First-principles data

With r2SCAN+U, we obtain for monoclinic Ba2AgCo3F12 (C2/m, No. 12) a shear modulus of 23.2 GPa, a Young's modulus of 60.8 GPa, a Poisson ratio of 0.31, a density of 5.15 g/cm³, a hydrostatic bulk modulus of 51.9 GPa and a universal anisotropy index of 0.97.
With r²SCAN, we obtain for orthorhombic Fe14CoGe (Cmmm, No. 65) a shear modulus of 74.8 GPa, a Young's modulus of 196 GPa, a Poisson ratio of 0.31, a density of 8.04 g/cm³, a hydrostatic bulk modulus of 174 GPa and a universal anisotropy index of 1.5.
Calculations on Sb3Se4 (C2/m) with r2SCAN+rVV10 yield a shear modulus of 9.1 GPa, a Young's modulus of 25.2 GPa, a Poisson ratio of 0.38, a density of 5.57 g/cm³, a hydrostatic bulk modulus of 35.9 GPa and a universal anisotropy index of 1.8.
Calculations on Nb6RuAu (Pm-3) with r²SCAN yield a shear modulus of 87.6 GPa, a Young's modulus of 231 GPa, a Poisson ratio of 0.32, a density of 10.2 g/cm³, a hydrostatic bulk modulus of 208 GPa and a universal anisotropy index of 0.64.
Calculations on Ti3Ni4Ga2 (P-3m1) with r²SCAN yield a shear modulus of 43.9 GPa, a Young's modulus of 121 GPa, a Poisson ratio of 0.38, a density of 7.44 g/cm³, a hydrostatic bulk modulus of 169 GPa and a universal anisotropy index of 7.8.
Calculations on orthorhombic YScCu (Pnma, No. 62) with r²SCAN yield a shear modulus of 16.8 GPa, a Young's modulus of 46.6 GPa, a Poisson ratio of 0.38, a density of 4.91 g/cm³, a hydrostatic bulk modulus of 67.0 GPa and a universal anisotropy index of 20.
With r2SCAN+rVV10, we obtain for monoclinic Ag2SiF7 (C2/c, No. 15) a shear modulus of 20.3 GPa, a Young's modulus of 54.5 GPa, a Poisson ratio of 0.34, a density of 5.22 g/cm³, a hydrostatic bulk modulus of 55.7 GPa and a universal anisotropy index of 2.8.
With r²SCAN, we obtain for tetragonal La2IrPd3Al4 (P-4m2, No. 115) a shear modulus of 25.7 GPa, a Young's modulus of 71.6 GPa, a Poisson ratio of 0.39, a density of 7.66 g/cm³, a hydrostatic bulk modulus of 110 GPa and a universal anisotropy index of 1.3.